1. CH3OH on Ru(0001) precovered with C7H11 (2,4-dimethylpentadienyl) at 1.3 per nm², 1.59 nm² cell, dmpd: 2,4-dimethylpentadienyl: rev-vdW-DF2 (remark: this method missed its lab check on clean surfaces) adsorption energy (negative if bound) -0.63 eV
2. SiH2(NHtBu)2 adsorbed on bare β-Ga2O3(010), coverage 0.49 × 10¹⁴ cm⁻², molecular state: rev-vdW-DF2//r2SCAN+rVV10 (remark: not checked against measurements; the surface is metastable, as it has a lower form; at best metastable, as a reacted form is lower in r2SCAN+rVV10; a bond of the surface opens) adsorption energy (negative if bound) -3.12 eV
3. Mo(CH2CHCH2)Cp(CO)2 adsorbed on Mo(111): RPBE//rev-vdW-DF2 (remark: the same calculation in rev-vdW-DF2 missed its lab check; some starts fell apart, so it may be short-lived) adsorption energy (negative if bound) -2.05 eV
4. SiMe3(NMe2) adsorbed on a free monolayer of MoSe2, coverage 0.66 × 10¹⁴ cm⁻², molecular state: HSE06-D3//r2SCAN+rVV10 (remark: not checked against measurements) adsorption energy (negative if bound) -0.79 eV
5. CH3 adsorbate on tetragonal WSi2(112) (Si termination) precovered with N(CH3)2 at 4.0 nm⁻², slab area 1.24 × 10⁻¹⁴ cm² per cell: rev-vdW-DF2 (remark: this method missed its lab check on clean surfaces) adsorption energy (negative if bound) -2.53 eV, change in adsorption energy from the clean surface (positive if weaker) 0.37 eV
6. SiH3Cl adsorbed on Ru/Si-terminated CsCl-type RuSi(110) precovered with 14.4 Si per nm², 0.97 nm² cell: optB88-vdW//rev-vdW-DF2 (remark: the same calculation in rev-vdW-DF2 missed its lab check on clean surfaces) adsorption energy (negative if bound) -0.39 eV
7. N2 adsorbed on Cl-terminated Si(111), with one Cl on each top Si atom, coverage 0.87 × 10¹⁴ cm⁻², molecular state: rev-vdW-DF2//r2SCAN+rVV10 (remark: not checked against measurements) adsorption energy (negative if bound) -0.08 eV
8. acetic acid adsorbed on hydroxylated MgO(111), with 13.1 bridging OH per nm², coverage 1.09 × 10¹⁴ cm⁻², molecular state: HSE06-D3//r2SCAN+rVV10 (remark: not checked against measurements) adsorption energy (negative if bound) -0.90 eV
9. Si3H8 adsorbate on delta-Ni2Si(100) indexed with b < a < c, Ni termination, precovered with CO at 5.7 nm⁻², slab area 1.05 × 10⁻¹⁴ cm² per cell: optB88-vdW//rev-vdW-DF2 (remark: the same calculation in rev-vdW-DF2 missed its lab check on clean surfaces; the layer rearranges into a higher form than its reference, and a lower one may exist; it may split as it lands) adsorption energy (negative if bound) -1.46 eV
10. aniline adsorbed on amorphous Ta2O5 with 4.7 OH per nm², coverage 0.79 × 10¹⁴ cm⁻², molecular state: ωB97M-V//r2SCAN+rVV10 (remark: not checked against measurements; one small patch, and a learned potential made the glass; the surface is metastable, as it has a lower form) adsorption energy (negative if bound) -1.43 eV
11. MoF6 adsorbate on tetragonal MoSi2(112) (Si termination) precovered with CH3 at 6.5 nm⁻², slab area 1.24 × 10⁻¹⁴ cm² per cell: optB88-vdW//rev-vdW-DF2 (remark: the same calculation in rev-vdW-DF2 missed its lab check on clean surfaces; the surface itself rearranges; the layer rearranges into a higher form than its reference, and a lower one may exist; the layer has a lower arrangement that the search missed; may include a further rebuilding of the surface) adsorption energy (negative if bound) -1.18 eV
12. NO adsorbed on bare bixbyite In2O3(111), coverage 0.56 per nm², intact: rev-vdW-DF2//r2SCAN+rVV10 (remark: not checked against measurements; a self-trapped state could be lower; the gap nearly closes, so it's sensitive to the cell and method) adsorption energy (negative if bound) -1.05 eV